Simulation summary

compound  space group  functional  result
triclinic LaMnN2  P1, No. 1  r²SCAN  bulk elastic modulus 125 GPa
RhAu2Sn4  C2/m  r²SCAN  real dielectric function ε1(633 nm) -4.3; absorptive part ε2 of the complex permittivity for 633 nm light 24
monoclinic SrVN2  P21/c, No. 14  r²SCAN  3d orbital population per V atom (occupied states) 3.4; DOS-weighted average of E − E_VBM over occupied V 3d states -3.72 eV; 2p orbital population per N atom (occupied states) 4.3; DOS-weighted average of E − E_VBM over occupied N 2p states -4.08 eV
La2RuCu  P21/m  r²SCAN  ratio of absorption cross-section to particle volume for a small sphere suspended in water at wavelengths of 400 to 700 nm 12 μm²/μm³; ratio of absorption cross-section to particle volume for a small sphere suspended in water at wavelengths of 700 to 1350 nm 4.1 μm²/μm³